DFT results

We ran r2SCAN + spin-orbit coupling on C<sub>8</sub>H<sub>12</sub>NO<sub>5</sub>PS<sub>2</sub> in P2<sub>1</sub>/m and found that its hole-band spin splitting is 0.00 meV, its k-linear spin-splitting coefficient of the valence band is 0.00 eV Å, its conduction-band spin splitting Δ<sub>c</sub> is 0.00 meV and its spin-splitting parameter α of the conduction band is 0.00 eV Å.

When Ba<sub>2</sub>LaGaSe<sub>5</sub> in P-1 is calculated with r2SCAN + spin-orbit coupling, the hole-band spin splitting is 0.00 meV, the k-linear spin-splitting coefficient of the valence band is 0.00 eV Å, the conduction-band spin splitting Δ<sub>c</sub> is 0.00 meV and the spin-splitting parameter α of the conduction band is 0.00 eV Å.